## (010)-oriented nitrate of potash-IV surface, 10.6 Å film
r2SCAN+rVV10 results
calculated smallest direct gap: 2.935 eV

## β-tungsten silicide
r2SCAN meta-GGA results
remark: doubtful: the gap is so narrow that the bands may be crossed or inverted
calculated smallest direct gap: 0.824 eV